Simulation summary

compound	space group	method	result
Sn3N4	P31c	PET-OMAD-S (machine-learned potential)	formation energy per atom 0.20 eV atom⁻¹
ordered Ge0.75Si0.25O2	R-3, #148	DFT-PBEsol	volume per atom 8.4 Å3/atom